Calculated properties

formula	symmetry	method	enthalpy of formation [eV/atom]
Li2As	Fm-3m	PBEsol	-0.4
PdPtSn2Se2	P21, No. 4	r2SCAN+rVV10	-0.6
Y2TiGeO7	Cm, No. 8	r2SCAN	-3.2
Pd3Se8	R-3, No. 148	r2SCAN	-0.2
PtBeSi3	P3m1, No. 156	r2SCAN	-0.2
ErCuSb2	P4/nmm, No. 129	r2SCAN	-0.7
BaB2C5	C2, No. 5	r2SCAN	-0.3
RbPaCl6	R-3, No. 148	r2SCAN+rVV10	-2.3
VSbO4 (vanadium antimonate)	P21/m, No. 11	r2SCAN+D4	-2.1
AlB2-type terbium diboride	-	r2SCAN	-0.6
AgPbScS3	Imm2, No. 44	r2SCAN	-1.1
BaAg2Hg2O4	P4/nbm, No. 125	r2SCAN	-0.9
HoMo6Se6S2	R-3, No. 148	r2SCAN+rVV10	-0.9
ScNb4GaSi3	Pc, No. 7	r2SCAN	-0.7
AgSiP	R3m, No. 160	HSE06	-0.1
LiGeBr3	R3c, No. 161	r2SCAN	-1.0